Calculated properties

## hexagonal ScV₂B₆ in P6/mmm, no. 191, niobium-for-vanadium substitution, 1 in 12
HSE06 results
substitutional energy: -0.2 eV

## Ca2Cu4AlGe3 in C222, Au substituting for Cu (site 3 of 3), 1 in 12
PET-OMat-S (machine-learned potential) results
substitutional energy: -0.5 eV

## Y2ScInN4 in C2/m, Mg substituting for In, 1 in 4
TM results
remark: doubtful: it includes the strain energy of another functional's geometry
substitutional energy: -0.5 eV

## orthorhombic Mg₅YPt in Cmcm, no. 63, calcium-for-magnesium substitution (10-fold site), 1 in 30
PBEsol results
substitutional energy: 0.1 eV

## Cu2CdSiS4 in Pmn21, Nb substituting for Cd, 1 in 4
r2SCAN results
substitutional energy: 1.7 eV

## tetragonal InTe in I4/mcm, Zn substituting for In (4-fold site), 1 in 16
r²SCAN+rVV10 results
remark: doubtful: it includes the strain energy of another functional's geometry
substitutional energy: 0.2 eV

## orthorhombic Cd₂Zn₂SSe₃ in Amm2, no. 38, phosphorus-for-selenium substitution (site 2 of 2), 1 in 12
LDA results
remark: doubtful: it includes the strain energy of another functional's geometry
substitutional energy: 1.9 eV

## half-Heusler ZrPdGe in F4̄3m, no. 216, niobium-for-zirconium substitution, 1 in 8
WC results
remark: doubtful: it includes the strain energy of another functional's geometry
substitutional energy: 1.9 eV